r2SCAN ΔSCF on r2SCAN+rVV10 geometries run on hydroxyl-covered monoclinic HfO2(-111) with OH densities of 2.3 nm⁻² (terminal) and 2.3 nm⁻² (bridging), Hf atom (bonded to 4 O, and to 2 O of the surface) of intact adsorbed Hf(OiPr)4, areal coverage of 0.57 per square nanometer (remark: not checked against measurements; less sure for a transition metal in a compound) finished: core-level Hf 4f7/2 binding-energy shift (relative to Hf bonded to 4 O in gaseous Hf(OiPr)4) = -0.11 eV, initial-state part of the Hf 4f7/2 shift (relative to Hf bonded to 4 O in gaseous Hf(OiPr)4) = 0.93 eV, final-state (screening) part of the Hf 4f7/2 shift (relative to Hf bonded to 4 O in gaseous Hf(OiPr)4) = -1.04 eV